## a free-standing (100) film of 6 cation layers cut from body-centred tetragonal (P42/mnm) ZnO, indexed on a 5.5 × 5.5 × 3.3 Å cell, 2×1 cell, with 4 H2O taken up on each face per 36 Å² cell
r2SCAN+rVV10 results
remark: not checked against measurements
σ_surf along the 6.51 Å cell vector (tension-positive convention): 0.64 N/m
in-plane surface stress normal to the 6.51 Å lattice vector (positive = tensile): 0.78 N/m
unsigned shear surface stress along the cell's 6.51 Å side: 0.00 N/m